Computed values

Q: What does hybrid DFT (HSE06) give for PuIn2 [P6/mmm] (remark: not the ground state; doubtful: it relaxed to a cell whose proportions differ from the given one's by over 8%)?
A: The calculated band gap is 0.0 eV.

Task: estimate the HSE06+D3 result for Pb4H6Cl10Si4 [P-1].
Answer: calculated band gap 3.1 eV

Task: estimate the hybrid DFT (HSE06) result for ZrVMo2N4 [P2/m] (P2/m order with 67% unlike pairs).
Answer: calculated band gap 0.0 eV

Q: What does M06 give for CdPb3SSe3 [Amm2] (Amm2 configuration)?
A: The calculated band gap is 1.3 eV.

Q: What does GW (G0W0 from HSE06) give for LiAgAlInS4 [I-4] (+2.25% shear strain between [001] and [100])?
A: The calculated band gap is 3.6 eV.

Task: estimate the hybrid DFT (HSE06) result for Ag2PdO2 [Immm] ((010)-plane biaxial strain: -1%).
Answer: calculated band gap 1.2 eV

Task: estimate the DFT (r2SCAN) result for Cs2InF5 [P4/mmm] (-1.5% biaxial strain in the (001) plane).
Answer: calculated band gap 5.9 eV

Q: What does DFT (r2SCAN) give for Y3BiO6 [R-3]?
A: The calculated band gap is 3.2 eV.